NaTlS₂ (space group R-3m) / PBEsol / calculated smallest direct gap 0.903 eV
AgBiSTe (space group R3m) / LMBJ / hole mass (harmonic mean over directions) 0.310 m_e
IrRhPt4Al4 (space group C2/m) / rev-vdW-DF2 (remark: doubtful: it includes the strain energy of another functional's geometry) / formation energy -0.79 eV/atom
Mg₂ZnO₃ (space group Immm) / r2SCAN / calculated smallest direct gap 2.369 eV
δ′-niobium nitride, +1.5% uniaxial strain along [1-100] / HISS / lowest optical phonon at the zone centre (negative if imaginary) 183.0 cm⁻¹
In₂B₅N₄As₃ (space group Cm) / r2SCAN / volume 13.2 Å³/atom
Hf₆Al₃CN₂ (space group C2/m) / BEEF-vdW / formation energy -0.90 eV/atom
SnGe4C (space group I-4m2) / r2SCAN / density of states within about 0.2 eV of the Fermi level 0.170 states/eV per atom
La₃AuGa₂ (space group P4/mmm), -2.25% biaxial strain in the (001) plane / r2SCAN / strain normal to the (001) plane 2.843 %
AgBiO₂ (space group C2/m) / HSE06 / calculated smallest direct gap 3.257 eV
La₂AgCu (space group P4/mmm) / LDA / lowest optical phonon at the zone centre (negative if imaginary) 68.00 cm⁻¹
PrTeF (space group P4/nmm) / WC / largest spin moment on one atom 2.055 μB
Pd₂AuCu (space group P4/mmm) / r2SCAN / volume 14.7 Å³/atom
RbCs₄AuP₂ (space group R-3m) / r2SCAN / volume 37.5 Å³/atom
Ta₃Ti₂CN₄ (space group P-6m2) / r2SCAN-L / formation energy -1.15 eV/atom
BaSr₅Si₂O₁₀ (space group Fmm2), -3.6% biaxial strain in the (001) plane / PET-OMAD-S (machine-learned potential) / energy relative to the unstrained cell 19.94 meV/atom / mean in-plane stress, positive in tension -6.356 GPa